{"compound": "hafnium oxide", "space_group": "P4₂/nmc", "system": "biaxially strained by +3% in the (110) plane", "method": "PET-OMAD-S (machine-learned potential)", "energy relative to the unstrained cell [meV/atom]": 22.68, "mean in-plane stress, positive in tension [GPa]": 10.38}
{"compound": "Al₂GaN₃", "space_group": "P3m1", "system": "uniaxial strain ε = -3% along [0001]", "method": "MACE-MPA-0 (machine-learned potential)", "energy relative to the unstrained cell [meV/atom]": 11.97, "uniaxial stress, positive in tension [GPa]": -11.73}
{"compound": "platinum(II) sulfide", "space_group": "P4₂/mmc", "system": "biaxially strained by -4.5% in the (100) plane, cell otherwise fixed", "method": "GGA-PBEsol", "energy relative to the unstrained cell [meV/atom]": 111.1, "mean in-plane stress, positive in tension [GPa]": -23.64}
{"compound": "Rb₂SeCl₄IBr", "space_group": "I4mm", "system": "strained +0.75% in shear between [100] and [001]", "method": "MACE-MPA-0 (machine-learned potential)", "remark": "doubtful: the cells may differ in a second way, such as a distortion that only some of them made, so their differences needn't come from the stated change", "energy relative to the unstrained cell [meV/atom]": -2.342, "shear stress [GPa]": -0.026}
{"compound": "Nb₂Ba₂O₇", "space_group": "C2/m", "system": "uniaxial strain ε = +1.5% along [010]", "method": "mBEEF", "energy relative to the unstrained cell [meV/atom]": 0.284, "uniaxial stress, positive in tension [GPa]": 0.420}
{"compound": "ordered Mg₀.₇₅Hg₀.₂₅Se", "space_group": "P4̄3m", "system": "biaxially strained by +2.4% in the (111) plane", "method": "GGA-PBEsol", "energy relative to the unstrained cell [meV/atom]": 7.569, "mean in-plane stress, positive in tension [GPa]": 1.881}
{"compound": "AgCaSeCl", "space_group": "R3̄m", "system": "biaxially strained by +3% in the (0001) plane, cell otherwise fixed", "method": "r2SCAN+D3(BJ)", "energy relative to the unstrained cell [meV/atom]": 13.90, "mean in-plane stress, positive in tension [GPa]": 2.864}
{"compound": "AlB₃N₄", "space_group": "P4̄3m", "system": "uniaxial strain ε = +1.5% along [111]", "method": "r²SCAN", "energy relative to the unstrained cell [meV/atom]": 3.133, "uniaxial stress, positive in tension [GPa]": 9.882}